DFT results

Calculations on the O_N–C_B complex in BN (space group F-43m) (charge +1, spin 1/2, about C3v symmetry, nucleus: B with 4 N at 1.56 Å, 4.84 Å from the atom with the most spin, mean of 3 alike) with r²SCAN on HSE06 geometries (remark: in a test radical the isotropic part was over 25% off the all-electron value) yield an isotropic ¹¹B hyperfine coupling a of 1.35 MHz and an axial ¹¹B hyperfine coupling b (A∥ = a + 2b) of 0.27 MHz.
With r²SCAN on HSE06 geometries, we obtain for the Be_Al–B_Al complex in wurtzite AlN (charge 0, spin 1/2, about C1 symmetry, nucleus: B with 4 N at 1.60 to 1.67 Å, part of the defect, 1.6 Å from the atom with the most spin) (remark: in a test radical the isotropic part was over 25% off the all-electron value) an isotropic ¹¹B hyperfine coupling a of -25.9 MHz and an axial ¹¹B hyperfine coupling b (A∥ = a + 2b) of 2.32 MHz.